Task: estimate the PBEsol result for BaPbHfNbO6 (F-43m) (remark: doubtful: the cell and its end members may not have kept one structure).
Answer: alloy formation enthalpy from the Fm3̄m parent compounds Ba₂HfNbO₆ and Pb₂HfNbO₆ 1.396 meV/atom